Simulation summary

[PET-OMat-S+D3(BJ) (machine-learned potential)] Sn4S4Se3Te in Cm, No. 8, In-on-Sn substitution (site 3 of 3), 1 in 8: substitutional energy = 0.16 eV
[r2SCAN] TaPd9Ga2 in P4/mmm, No. 123, Hg-on-Ga substitution, 1 in 8: a-axis lattice constant = 3.916 Å, c-axis lattice parameter = 11.74 Å, mean dopant–neighbour distance over the 12 closest atoms = 2.841 Å, lattice volume change on a per-atom basis = 0.931 %
[r2SCAN] HfNi4Si2 in P4_2/mnm, No. 136: a-axis lattice constant = 6.896 Å, c-axis lattice parameter = 3.631 Å
[r2SCAN] Ti2W in P-3m1, No. 164, neutral vacancy on the Ti sublattice, 27-atom cell: near-Fermi-level density of states (DOS, window half-width ≈ 0.4 eV) = 1.287 states/eV per atom
[SCAN] RbBaHgBi in F-43m, No. 216: harmonic mean of the directional hole effective masses = 0.415 m₀
[N12] TaCrAlC in P-6m2, No. 187 (remark: doubtful: it includes the strain energy of another functional's geometry): heat of formation = -0.35 eV atom⁻¹
[LDA] K2NbCl2Br4 (001) in C2/m, No. 12, 11.8 Å film (remark: doubtful: it includes the strain energy of another functional's geometry): γ_surf = 0.16 J/m2
[HSE06] tribarium tungstate in C2/m, No. 12: calculated band gap = 4.06 eV
[HSE06] Sr3Ga2P4 in C2/c, No. 15, Hg-on-Ga substitution, 1 in 8 (remark: doubtful: it includes the strain energy of another functional's geometry): substitutional energy = 2.01 eV
[r2SCAN+rVV10] Sc3Pd4Ag in R-3m, Co substituting for Pd (next to 3 Ag, 6 Pd and 5 Sc), 1 in 16: near-Fermi-level density of states (DOS, window half-width ≈ 0.4 eV) = 0.580 states/eV per atom
[r2SCAN] CeRh2B2C (100) in I4/mmm, No. 139, 7.6 Å film: workfunction = 4.08 eV
[r2SCAN] Rb2Pt4SeS5 in Cm: mixing enthalpy with respect to R-3m RbPt2Se3 and R-3m RbPt2S3 = 2.362 meV per atom